Simulation summary

| crystal | case | method | remark | result |
|---|---|---|---|---|
| an antiparallel bilayer of PtS2 on GaS in AbbA BaC stacking | sites lettered from the bottom, anions in capitals, strained to a common lattice | rev-vdW-DF2 | not checked against measurements | potential step ΔV (upper minus lower vacuum) -113.9 mV; interlayer shear phonon frequency with the layers treated as rigid 15.1 cm-1; interlayer breathing mode frequency in the rigid-layer approximation 30.3 cm-1 |
| 4-layer stack of H-MoTe2 in AbA CaC BcB CbC stacking | stacking notation starts at the bottom, capitals mark anions | HSE06-D3(BJ) on r²SCAN+rVV10 geometries | not checked against measurements | potential step ΔV (upper minus lower vacuum) 104.6 mV; perpendicular 2D polarization P⊥ (positive from bottom to top) 0.926 pC/m |
| a 4-layer stack of MoS2 in AbA BcB AbA BcB stacking | sites lettered from the bottom, anions in capitals | HSE06-D3(BJ) on r²SCAN+rVV10 geometries | not checked against measurements | potential step ΔV (upper minus lower vacuum) -49.6 mV; perpendicular 2D polarization P⊥ (positive from bottom to top) -0.439 pC/m |
| bilayer of GaSe-type In2SSe (S-In-In-Se from the bottom) on InSe in AbbA AbbA stacking | stacking listed bottom to top, anions in uppercase, layers strained to a common in-plane lattice constant | HSE06-D3(BJ) on r²SCAN+rVV10 geometries | not checked against measurements | potential step ΔV (upper minus lower vacuum) 204.2 mV |
| an antiparallel bilayer of SnSe2 on HfSe2 midway between AbC AcB and AbC BaC stacking | sites lettered from the bottom, anions in capitals, strained to a common lattice | rev-vdW-DF2 | not checked against measurements | potential step ΔV (upper minus lower vacuum) -14.4 mV |
| an antiparallel bilayer of CdI2-type ZnCl2 on H-MoTe2 in AbA CbA stacking | sites lettered from the bottom, anions in capitals, strained to a common lattice | optB86b-vdW | not checked against measurements | potential step ΔV (upper minus lower vacuum) 134.7 mV; interlayer shear phonon frequency with the layers treated as rigid 13.3 cm-1; interlayer breathing mode frequency in the rigid-layer approximation 29.2 cm-1 |
| antiparallel bilayer of SnSe2 on ZrSe2 in AbC CbA stacking | stacking listed bottom to top, anions in uppercase, layers strained to a common in-plane lattice constant | rev-vdW-DF2 | not checked against measurements | potential step ΔV (upper minus lower vacuum) 72.5 mV |
| a parallel bilayer of MoSe2 in AbA BcB stacking | at +2% biaxial strain, sites lettered from the bottom, anions in capitals | optB86b-vdW | not checked against measurements | potential step ΔV (upper minus lower vacuum) -60.1 mV; interlayer shear phonon frequency with the layers treated as rigid 18.2 cm-1; interlayer breathing mode frequency in the rigid-layer approximation 29.8 cm-1; valence-band splitting Δv(K) between the two highest bands 65 meV; V_top − V_bottom (mean electrostatic potential at each layer's atoms) -57.7 mV |
| antiparallel-stacked heterobilayer of SnS2 atop H-phase MoTe2 with the stacking sequence AbA AcB | stacking listed bottom to top, anions in uppercase, layers strained to a common in-plane lattice constant | optB86b-vdW | not checked against measurements; rough, as the gap is nearly or fully closed | potential step ΔV (upper minus lower vacuum) -201.9 mV |
| antiparallel bilayer of CdI2-type CaCl2 on InSe in AbbA AcB stacking | stacking listed bottom to top, anions in uppercase, layers strained to a common in-plane lattice constant | rev-vdW-DF2 | not checked against measurements | potential step ΔV (upper minus lower vacuum) 72.7 mV |
| parallel bilayer of GaSe-type AlTe on InSe midway between AbbA BccB and AbbA CaaC stacking | stacking listed bottom to top, anions in uppercase, layers strained to a common in-plane lattice constant | HSE06-D3(BJ) on r²SCAN+rVV10 geometries | not checked against measurements | potential step ΔV (upper minus lower vacuum) 79.1 mV |
| bilayer of MoSSe (Se-Mo-S from the bottom) on MoSe2 in AbA AcA stacking | stacking listed bottom to top, anions in uppercase, layers strained to a common in-plane lattice constant | rev-vdW-DF2 | not checked against measurements | potential step ΔV (upper minus lower vacuum) -735.1 mV |